At the HSE06 ΔSCF on r2SCAN+rVV10 geometries level, an N atom (bonded to 3 C, and to Si of the surface) of intact adsorbed NEt3 on dried amorphous SiO2, with strained, exposed Si and 1.4 free OH per nm² (coverage 0.69 per nm²) (remark: not checked against measurements; one small patch, and a learned potential made the glass; the surface is metastable, as it has a lower form) shows a core-level N 1s binding-energy shift (relative to N bonded to 3 C in gaseous NEt3) of 2.51 eV.